{"compound": "Ti3Pt3Ge2Si", "space_group": "Imm2", "system": "biaxial ε∥ = +0.8%, (001) plane", "method": "SCAN", "theoretical band gap Eg [eV]": 1.11}
{"compound": "NaAlSSe", "space_group": "R3m", "method": "HSE06", "theoretical band gap Eg [eV]": 2.63}
{"compound": "In3Al2As5", "space_group": "R-3m", "method": "HSE06", "theoretical band gap Eg [eV]": 0.00}
{"compound": "DyRu2BP", "space_group": "Cmcm", "method": "HSE06", "theoretical band gap Eg [eV]": 0.00}
{"compound": "Co2GaGe", "space_group": "Fm-3m", "system": "ε_[111] = +2.25%, uniaxial", "method": "SCAN+rVV10", "theoretical band gap Eg [eV]": 0.00}
{"compound": "CaPb3Ge2O8", "space_group": "C2", "system": "ε_[010] = -1%, uniaxial", "method": "HSE06", "theoretical band gap Eg [eV]": 4.04}
{"compound": "Cs2PdHg2Cl8", "space_group": "C2/m", "system": "lattice parameters set to Tl2PdHg2Cl8 values", "method": "LDA", "theoretical band gap Eg [eV]": 1.56}
{"compound": "ZnAs2", "space_group": "I4122", "method": "SCAN+rVV10", "theoretical band gap Eg [eV]": 0.66, "expt.": "ZnAs2 (P21/c): band gap = 0.92 eV"}
{"compound": "Li2SnGeSe4", "space_group": "Cm", "method": "PBE0", "theoretical band gap Eg [eV]": 2.75}
{"compound": "C4H10N12O8", "space_group": "C2/c", "system": "at 6 gigapascals", "method": "HSE06+D3(BJ)", "theoretical band gap Eg [eV]": 4.07}
{"compound": "C8H19AlCl2N2", "space_group": "P21", "method": "HSE06+D3", "theoretical band gap Eg [eV]": 5.38}
{"compound": "AcLaTl2Te3Se", "space_group": "C2/m", "system": "Cm order with 42% unlike pairs", "method": "HSE06", "theoretical band gap Eg [eV]": 1.82}
{"compound": "ScBiO4", "space_group": "Cmmm", "system": "biaxial ε∥ = +0.5%, (010) plane", "method": "GW (G0W0@HSE06)", "theoretical band gap Eg [eV]": 2.30}
{"compound": "Ca5PdCu4", "space_group": "P4/mmm", "method": "PBEsol", "theoretical band gap Eg [eV]": 0.00}
{"compound": "Ca2YPt2PdGa3", "space_group": "Amm2", "system": "at 3 gigapascals", "method": "HSE06", "theoretical band gap Eg [eV]": 0.00}
{"compound": "Hg2Cd3S4Te", "space_group": "R3m", "method": "TASK", "theoretical band gap Eg [eV]": 0.00}
{"compound": "FeRu2Rh", "space_group": "I-4m2", "method": "r2SCAN", "remark": "not the ground state", "theoretical band gap Eg [eV]": 0.00}
{"compound": "Co2Ga2Se5", "space_group": "P-3m1", "system": "at 1.5 gigapascals", "method": "v2-sregTM", "theoretical band gap Eg [eV]": 0.00}
{"compound": "Np2Te5", "space_group": "P42/nmc", "system": "ε_[110] = +1%, uniaxial", "method": "HSE06", "theoretical band gap Eg [eV]": 0.00}
{"compound": "In4N2PAs", "space_group": "P3m1", "method": "LDA", "theoretical band gap Eg [eV]": 0.00}
{"compound": "Bi2InS4I", "space_group": "C2/m", "system": "biaxial ε∥ = +1.5%, (001) plane", "method": "HSE06", "theoretical band gap Eg [eV]": 2.03}
{"compound": "TaRu", "space_group": "P4/mmm", "system": "biaxial ε∥ = +1%, (100) plane", "method": "PBEsol+DMFT", "theoretical band gap Eg [eV]": 0.00}
{"compound": "Na2AuGaF6", "space_group": "C2/m", "system": "+0.5% biaxial strain in the (100) plane", "method": "HSE06", "theoretical band gap Eg [eV]": 4.52}
{"compound": "BiAs7S12", "space_group": "Pm", "system": "biaxial ε∥ = -0.8%, (010) plane", "method": "HSE06+D3(BJ)", "theoretical band gap Eg [eV]": 1.56}